Mo₂OsB₂ (molybdenum osmium boride) (space group Pnnm, #58), (031) surface | r2SCAN | E_surf: 2.79 J/m^2
Rb3GeTe3 (space group C2/c), (20-1) surface | r2SCAN+rVV10 | E_surf: 0.34 J/m^2
Li3AgNb8O22 (space group P1), (001) surface | r2SCAN | E_surf: 0.89 J/m^2
Na2Mn(SO4)2 (space group C2/c), (110) surface | r2SCAN+U+rVV10 | E_surf: 0.62 J/m^2